Simulation summary

freestanding (101)-oriented tetragonal Hf0.5Zr0.5O2 (P42/nmc) thin film with a thickness of 5 cation layers, indices defined for lattice constants 3.6, 3.6, 5.2 Å, hafnium and zirconium occupying alternate planes, double-sided adsorption with 2 H2O per side in a 45 Å² cell | LDA on r2SCAN+rVV10 geometries (remark: not checked against measurements) | E(parent bulk) − E(monoclinic P21/c bulk): 84.7 meV per cation
freestanding (101)-oriented tetragonal HfO2 (P42/nmc) thin film with a thickness of 5 cation layers, indices for (a, b, c) = (3.6, 3.6, 5.2) Å, 4 H2O(ads) per 45 Å² on each side | LDA on r2SCAN+rVV10 geometries (remark: not checked against measurements) | E(parent bulk) − E(monoclinic P21/c bulk): 114.6 meV per cation
slab model of the orthorhombic Pca21 ZrO2 (001) surface (free-standing, 3 cation layers), polar axis [001], no adsorbates, faces labeled by the initial (as-cut) polarization direction | one-shot HSE06 on r2SCAN+rVV10 orbitals and geometries (remark: not checked against measurements) | E(parent bulk) − E(monoclinic P21/c bulk): 62.4 meV per cation